DFT results

DFT-PBEsol predicts that the (11-20) surface of La2AsSb [P63/mmc] (8.8 Å film) has an ionization energy of 3.28 eV.
WC gives a sheet of ZrS2Br2 an ionization energy of 6.07 eV.
DFT-r2SCAN predicts that CdO(110) [Pm-3n] (thickness t = 8.8 Å) has an ionization energy of 5.82 eV.
DFT-PBEsol gives GeHfO3(11-20) [R3m] (thickness t = 5.8 Å) an ionization energy of 6.04 eV.
AM05 gives Na2AgCl3(110) [I4/mmm] (thickness t = 11.1 Å) an ionization energy of 5.25 eV.
DFT-r2SCAN gives a (010) film of HgGa2Se2 (t_film ≈ 9 Å, surface ∥ parent {11-20}_hex, S replacing the outermost Se) an ionization energy of 5.22 eV.
DFT-HSE06 gives the (100) surface of Hg3Zn2Te5 [C2] (10.0 Å film) an ionization energy of 5.78 eV.
GAM predicts that ordered ZnS0.4Se0.2Te0.4(010) [Cm] (thickness t = 4.0 Å) has an ionization energy of 5.73 eV.
WC predicts that ordered InCl0.6I0.4(100) [C2/m] (thickness t = 19.0 Å) has an ionization energy of 5.05 eV.
DFT-PBEsol gives Na3Ba3As2Bi(10-10) [P-62m] (thickness t = 14.2 Å) an ionization energy of 2.23 eV.
DFT-r2SCAN predicts that CsCeS2(11-20) [R-3m] (thickness t = 4.2 Å) has an ionization energy of 2.88 eV.
SCAN predicts that zircon-type ScAsO4(110) (thickness t = 9.5 Å) has an ionization energy of 8.25 eV.